| Compound | Space group | System | Theory | Remark | Result |
|---|---|---|---|---|---|
| cubic BeZn₃Te₄ | P4̄3m, cubic | (001) plane strained biaxially by -3% | DFT-PBEsol | - | volume 25.6 Å^3/atom |
| triclinic ZnIn₃PSe₄ | P1, triclinic | - | DFT (LDA) | doubtful: it includes the strain energy of another functional's geometry | formation enthalpy -0.48 eV atom⁻¹ |
| C5Ge2Si3 | R3m | - | DFT-HSE06 | - | theoretical band gap 0.00 eV |
| KAuH3 | I4/mmm | - | PET-MAD-S 1.6 (machine-learned potential) | - | formation enthalpy -0.22 eV atom⁻¹ |
| η-AuSn₄ | Ccce, orthorhombic | (001) plane strained biaxially by +1.6% | MACE-MPA-0 (machine-learned potential) | without LO-TO splitting | highest phonon wavenumber at q = 0 (without LO–TO splitting) 116 cm⁻¹ |
| Nb4Ta4SiGe3 | Amm2 | - | MACE-MPA-0 (machine-learned potential) | - | volume 17.2 Å^3/atom |
| monoclinic La₆As₂PSb₃ | C2/m, monoclinic | - | rev-vdW-DF2 | - | volume 31.8 Å^3/atom |
| tetragonal NiCu₃ | I4/mmm, tetragonal | - | RPA@r²SCAN | - | formation enthalpy 0.00 eV atom⁻¹ |
| Au3In | Pm-3m | on the lattice of Pd3In | DFT (LDA) | - | theoretical band gap 0.00 eV |
| Ta | Im-3m | +2.25% shear strain between [110] and [001] | PET-MAD-S 1.6 (machine-learned potential) | - | strain energy per atom 1.167 meV per atom; σ_shear 1.012 GPa |
| monoclinic YRhC₂ | C2, monoclinic | - | DFT-PBEsol | doubtful: it relaxed to a cell whose proportions differ from the given one's by over 8% | electronic density of states near the Fermi level (within about 0.4 eV) 0.237 states/eV per atom |
| tetragonal AgPF₄ | P4/mmm, tetragonal | - | DFT-r2SCAN | - | theoretical density 4.774 g/cm³; mean nearest-neighbor separation 2.204 Å; unit cell dimension a 3.561 Å; c 5.893 Å; average of the 8 shortest interatomic distances from the P site 2.145 Å |